First-principles data

crystal & symmetry & case & method & remark & net moment [μB per atom] & measured \\
\hline
Br1 Mn1 S2 Sb1 & C2/m & (010) facet, 5.7 Å thin film & GGA-PBE & - & 0.93 & - \\
CrFeNiCu & P4mm & - & GGA-PBE & - & 0.58 & - \\
Al1 Co1 Cu1 W1 & P4mm & (110) facet, 5.9 Å thin film & LDA & - & 0.12 & - \\
rocksalt europium(II) oxide & - & - & GGA-PBEsol & - & 3.46 & saturation moment per atom = 3.5 μB (cubic) \\
Mn1 Na1 P1 & P4/nmm & (100) facet, 3.8 Å thin film & GGA-PBE & - & 0.91 & - \\
CoNiAl2 & P4/mmm & (110) surface, 4.1 Å film & GGA-PBE & - & 0.00 & - \\
FeCo2 & P-3m1 & - & LDA & - & 1.93 & - \\
Cd2Mn3Te5 & R3m & (11-20) surface, 9.0 Å film & GGA-PBEsol & not the ground state & 1.50 & - \\